First-principles data

We ran r²SCAN on the rubidium gold fluoride RbAuF4 (I4/mcm, no. 140) and found that its average Rb vibrational frequency ωav is 86 cm⁻¹, its average Au vibrational frequency ωav is 137 cm⁻¹ and its average F vibrational frequency ωav is 292 cm⁻¹.
When the barium strontium fluoride Ba2SrF8 (C2/m, no. 12) is calculated with r²SCAN, the average Ba vibrational frequency ωav is 103 cm⁻¹, the average Sr vibrational frequency ωav is 124 cm⁻¹ and the average F vibrational frequency ωav is 218 cm⁻¹.
When ordered Mg0.2Cd0.8Se (R3m, no. 160) is calculated with r2SCAN+rVV10, the average Mg vibrational frequency ωav is 243 cm⁻¹, the average Cd vibrational frequency ωav is 101 cm⁻¹ and the average Se vibrational frequency ωav is 145 cm⁻¹.
When the strontium iron oxide Sr2Fe2O5 (Ima2, no. 46) is calculated with r2SCAN+U, the average Sr vibrational frequency ωav is 145 cm⁻¹, the average Fe vibrational frequency ωav is 254 cm⁻¹ and the average O vibrational frequency ωav is 385 cm⁻¹.
When O4 Rb2 Se1 (Pnma, no. 62) is calculated with r²SCAN, the average Rb vibrational frequency ωav is 79 cm⁻¹, the average Se vibrational frequency ωav is 328 cm⁻¹ and the average O vibrational frequency ωav is 407 cm⁻¹.
When the zinc sulfide ZnS (P63mc, no. 186) is calculated with r²SCAN, the average Zn vibrational frequency ωav is 152 cm⁻¹ and the average S vibrational frequency ωav is 275 cm⁻¹.
When the manganese tin oxide Mn3SnO8 (P63mc, no. 186) is calculated with r2SCAN+U, the average Mn vibrational frequency ωav is 345 cm⁻¹, the average Sn vibrational frequency ωav is 203 cm⁻¹ and the average O vibrational frequency ωav is 490 cm⁻¹.
When Nb3 Sb2 Te5 (I-43m, no. 217) is calculated with r²SCAN, the average Nb vibrational frequency ωav is 202 cm⁻¹, the average Sb vibrational frequency ωav is 136 cm⁻¹ and the average Te vibrational frequency ωav is 130 cm⁻¹.
When B2 Ba1 S4 (R-3c, no. 167) is calculated with r2SCAN+rVV10, the average Ba vibrational frequency ωav is 75 cm⁻¹, the average B vibrational frequency ωav is 648 cm⁻¹ and the average S vibrational frequency ωav is 255 cm⁻¹.
When YIr3B2 (P6/mmm) is calculated with r²SCAN, the average Y vibrational frequency ωav is 137 cm⁻¹, the average Ir vibrational frequency ωav is 126 cm⁻¹ and the average B vibrational frequency ωav is 464 cm⁻¹.
When the yttrium zirconium nitride Y2Zr2N3 (C2/m, no. 12) is calculated with r²SCAN, the average Y vibrational frequency ωav is 183 cm⁻¹, the average Zr vibrational frequency ωav is 191 cm⁻¹ and the average N vibrational frequency ωav is 432 cm⁻¹.
We ran r²SCAN on Cl1 Eu2 H3 (P-3m1, no. 164) and found that its average Eu vibrational frequency ωav is 89 cm⁻¹, its average H vibrational frequency ωav is 856 cm⁻¹ and its average Cl vibrational frequency ωav is 146 cm⁻¹.
We ran r2SCAN+rVV10 on C16H10CdN6S2 (P-1) and found that its average Cd vibrational frequency ωav is 102 cm⁻¹, its average C vibrational frequency ωav is 854 cm⁻¹, its average N vibrational frequency ωav is 642 cm⁻¹, its average H vibrational frequency ωav is 1677 cm⁻¹ and its average S vibrational frequency ωav is 229 cm⁻¹.
We ran r²SCAN on MgV2O6 (C2/m) and found that its average Mg vibrational frequency ωav is 259 cm⁻¹, its average V vibrational frequency ωav is 398 cm⁻¹ and its average O vibrational frequency ωav is 446 cm⁻¹.
We ran r²SCAN on the manganese germanide Mn5Ge2 (Ibam, no. 72) and found that its average Mn vibrational frequency ωav is 166 cm⁻¹ and its average Ge vibrational frequency ωav is 170 cm⁻¹.
We ran r²SCAN on O3 Si1 Zn1 (Pbca, no. 61) and found that its average Zn vibrational frequency ωav is 178 cm⁻¹, its average Si vibrational frequency ωav is 590 cm⁻¹ and its average O vibrational frequency ωav is 511 cm⁻¹.
We ran r²SCAN on Ba2Fe2OSe2F2 (I4/mmm) and found that its average Ba vibrational frequency ωav is 104 cm⁻¹, its average Fe vibrational frequency ωav is 143 cm⁻¹, its average O vibrational frequency ωav is 307 cm⁻¹, its average Se vibrational frequency ωav is 133 cm⁻¹ and its average F vibrational frequency ωav is 237 cm⁻¹.
We ran r²SCAN on intermetallic Y3Al2 (P42/mnm, no. 136) and found that its average Y vibrational frequency ωav is 116 cm⁻¹ and its average Al vibrational frequency ωav is 214 cm⁻¹.
We ran r2SCAN+U on CaBi2FeO6 (R3) and found that its average Ca vibrational frequency ωav is 240 cm⁻¹, its average Bi vibrational frequency ωav is 105 cm⁻¹, its average Fe vibrational frequency ωav is 231 cm⁻¹ and its average O vibrational frequency ωav is 345 cm⁻¹.
We ran r2SCAN+rVV10 on Cr1 Mo2 S4 Se2 (R3m, no. 160) and found that its average Cr vibrational frequency ωav is 263 cm⁻¹, its average Mo vibrational frequency ωav is 241 cm⁻¹, its average Se vibrational frequency ωav is 167 cm⁻¹ and its average S vibrational frequency ωav is 316 cm⁻¹.
We ran r2SCAN+U on NiCr2TiO6 (R3) and found that its average Ni vibrational frequency ωav is 225 cm⁻¹, its average Cr vibrational frequency ωav is 313 cm⁻¹, its average Ti vibrational frequency ωav is 318 cm⁻¹ and its average O vibrational frequency ωav is 472 cm⁻¹.
When the barium neodymium indium oxide BaNdInO4 (P21/c, no. 14) is calculated with r²SCAN, the average Ba vibrational frequency ωav is 95 cm⁻¹, the average Nd vibrational frequency ωav is 144 cm⁻¹, the average In vibrational frequency ωav is 182 cm⁻¹ and the average O vibrational frequency ωav is 352 cm⁻¹.
We ran r²SCAN on the iron nitride FeN2 (Pnnm, no. 58) and found that its average Fe vibrational frequency ωav is 283 cm⁻¹ and its average N vibrational frequency ωav is 611 cm⁻¹.
When Cu3CrO6 (R-3) is calculated with r²SCAN, the average phonon wavenumber is 333 cm⁻¹, the equivalent Debye temperature for the first phonon frequency moment is 639 K, the largest gap in the phonon spectrum is 6 cm⁻¹, the phonon zero-point energy EZP is 61.9 meV atom⁻¹ and the cv at 298 K is 0.582 J/g·K.